First-principles data

* monoclinic HfO$_2$ (P2$_1$/c), technetium substitutional on hafnium, charge -1, spin 1, about C1 symmetry, nucleus: Hf with 7 O at 2.04 to 2.24 Å, 3.33 Å from the atom with the most spin: r2SCAN on HSE06 geometries (remark: hardly checked against measurements for such a metal; the isotropic part lacks core polarization) isotropic component of the ¹⁷⁷Hf hyperfine tensor 6.26 MHz, dipolar ¹⁷⁷Hf hyperfine coupling constant T (A∥ = a_iso + 2T) 0.32 MHz